Computed values

Crystal	Case	Functional	Remark	Result
Ta(CH$_{3}$)$_{3}$Cl$_{2}$(ads) → Ta(CH$_{3}$)$_{2}$Cl$_{2}$(ads) + CH$_{3}$(ads) on Al$_{3}$Ta(110) (Al termination, Al precoverage 17.2 nm⁻²)	1.4 nm² cell	r²SCAN+rVV10//rev-vdW-DF2	the same calculation in rev-vdW-DF2 missed its lab check on clean surfaces' barriers; DFT didn't follow the whole path	energy barrier for the surface reaction from the adsorbed initial state 0.77 eV; E$_{TS}$ − E(gas-phase reactant) 0.29 eV
Ni at the (11-21)[1-100] symmetric tilt grain boundary in hcp Ru	substituting for Ru, 2.39 solute atoms per nm²	PBEsol + Landauer transport	the same calculation in r2SCAN missed its lab check on pure metals' clean boundaries; may not be converged	solute-induced increase in specific grain boundary resistance 0.062 fΩ m²; area-normalized resistance 0.459 fΩ m²; average electron reflection coefficient 41.8 %; Landauer conductance per unit area 0.9091 ×10¹⁵ S/m²
m-ZrO$_{2}$	H-La pair (H$_{\mathrm{i}}$–La$_{\mathrm{Zr}}$), charge 0, atom: Zr with 7 O at 2.12 to 2.20 Å and 1 H at 2.32 Å, 2.3 Å from the defect	PBEsol ΔSCF on r²SCAN geometries	such values missed their lab check, which had only other elements	change in zirconium 3d binding energy from its perfect-crystal value 0.18 eV
aqueous oxidation of the Si-Si bond of Si(OH)-Si at a corner of a ten-atom cage cut from silicon and capped with H, as on a (111) face (a cluster model of silicon) by H2O2 with F⁻	3 further explicit waters, etchant at 1 mol/L, its parts already together, multistep oxidation	B3LYP-D4/C-PCM	this method missed its lab check	ΔG(lower → upper point) at T = 25 °C using the barrier-determining pair from ωB97M-V 70.7 kJ/mol
amorphous In-Zn oxide (In:Zn = 2:1)	O atom (bonded to 3 In and 1 Zn; 3.07 Å from the defect) at an O vacancy (charge +2; the missing O was bonded to 3 In; nearest metals In at 2.1 Å, In at 2.5 Å, In at 2.8 Å, Zn at 3.0 Å and Zn at 3.3 Å)	LAK on r²SCAN geometries	such values missed their lab check; a learned potential made the glass; includes a lasting rearrangement of the glass	¹⁷O quadrupole coupling C_Q (eQV_zz/h) 4.62 MHz
amorphous Ga2O3	O atom (bonded to 3 Ga; 3.16 Å from the defect) at an O vacancy holding one H (charge +1; as H on metal; the missing O was bonded to 3 Ga; nearest metals Ga at 1.9 Å, Ga at 2.2 Å, Ga at 2.2 Å, Ga at 3.2 Å and Ga at 3.4 Å)	DFT-r2SCAN	such values missed their lab check; a learned potential made the glass	¹⁷O quadrupole coupling C_Q (eQV_zz/h) 5.77 MHz; EFG asymmetry parameter η 0.30
amorphous indium gallium oxide with an atomic In:Ga ratio of 1:2	O atom (neighbours Ga at 1.84 Å (which has 4 O), Ga at 1.88 Å (4 O), Ga at 2.00 Å (6 O)), defect-free, quenched sample 8	HSE06 ΔSCF on r²SCAN geometries	not checked against measurements; a learned potential made the glass	E$_{B}$(O 1s) − ⟨E$_{B}$(O 1s, defect-free film)⟩ 0.36 eV
the reaction HCl* → Cl* + H* on Al/Ir-terminated IrAl(110) precovered with 7.8 Cl per nm²	1.02 nm² cell	RPBE//rev-vdW-DF2	not checked against measurements; the layer rearranges into a higher form than its reference, and a lower one may exist	surface reaction energy ΔE, each adsorbate in its own cell 0.65 eV